## bare bixbyite In₂O₃(111) surface, reaction InCl3(TMEDA)* + 3 H* (on O) → In vacancy holding 3 H + InCl3(TMEDA)(g) (TMEDA = tetramethylethylenediamine) at a top In atom (originally bonded to 5 O), surface unit cell of 1.78 nm²
rev-vdW-DF2//r²SCAN+rVV10 results
remark: not checked against measurements; a state may be metastable; the last uptake includes an O atom's return to its site
ΔE_des of the etch product: 2.55 eV

## CuAl₂ (space group I4/mcm, tetragonal), V_Al–Cl complex
PBEsol on rescaled r²SCAN geometries results
remark: not checked against measurements
base-10 logarithm of the number of vacancies per host atom needed to bind half of the chlorine atoms at 100 °C: -22.6
base-10 logarithm of the number of vacancies per host atom needed to bind half of the chlorine atoms at 400 °C: -13.0
base-10 logarithm of the number of vacancies per host atom needed to bind half of the chlorine atoms at 800 °C: -8.5

## initially clean Al(100) after adsorption of 6.3 F atoms per nm², reaction F(g) → F(surface), surface unit cell of 1.27 nm²
RPBE//r²SCAN+rVV10 results
remark: r2SCAN+rVV10 missed its lab check; a rebuilt layer, which a real surface needn't reach
cumulative average reaction energy up to this coverage, starting from zero: -5.16 eV

## the reaction MoCl4* → MoCl3* + Cl* on Mo(110) precovered with 8.0 Cl per nm², 1.12 nm² cell
harmonic transition-state theory on RPBE//rev-vdW-DF2 results
remark: the layer rearranges into a higher form than its reference, and a lower one may exist; an adsorbed state may be short-lived; the barrier may be far too high, as the path may not begin at the reactant's lowest pose; may be too fast, as any rise to the separated fragments isn't counted; the reactant is unbound in this method, so this means little
log10 of the forward rate constant in s⁻¹ at 200 °C: 9.3
log10 of the forward rate constant in s⁻¹ at 300 °C: 10.0
log10 of the forward rate constant in s⁻¹ at 400 °C: 10.4